{"formula": "Na2CdPb", "sg": "F-43m", "xc": "GGA-PBE", "ΔH_f [eV per atom]": -0.16}
{"formula": "Mo4GaSe8", "sg": "F-43m", "xc": "PW91", "remark": "doubtful: it includes the strain energy of another functional's geometry", "ΔH_f [eV per atom]": -0.59}